{"formula": "bare a-HfO2", "case": "reaction HfCp(NMe2)3 → Hf(C5H5)(NMe2)2* + NMe2* (HfCp(NMe2)3 = (cyclopentadienyl)tris(dimethylamido)hafnium), 1.19 nm² cell, gas at 10 Pa", "xc": "transition-state theory on rev-vdW-DF2//r2SCAN+rVV10", "remark": "this method missed its lab check on sticking probabilities; crowded by its periodic images; one patch of a glass that a learned potential made", "Arrhenius activation energy of the reaction from the adsorbed state (250 °C) [eV]": 0.24, "log10 of the rate constant of the reaction from the adsorbed state in s⁻¹ (250 °C)": 11.4}
{"formula": "bare TiN(100) surface", "case": "reaction Mn(iPr-amd)2 → Mn(iPr-amd)* + iPr-amd* (Mn(iPr-amd)2 = bis(N,N'-diisopropylacetamidinato)manganese), 1.78 nm² cell, gas at 10 Pa", "xc": "transition-state theory on optB88-vdW//r2SCAN+rVV10", "remark": "r2SCAN+rVV10 missed its lab check on sticking probabilities; from a constrained structure, not a true saddle; with estimated vibrations", "Arrhenius activation energy of the reaction from the adsorbed state (250 °C) [eV]": 0.94, "log10 of the rate constant of the reaction from the adsorbed state in s⁻¹ (250 °C)": 5.8, "log10 of the reverse rate constant in s⁻¹ (250 °C)": 0.3, "log10 of the forward rate per site in s⁻¹, ignoring the reverse reaction (250 °C)": 4.1}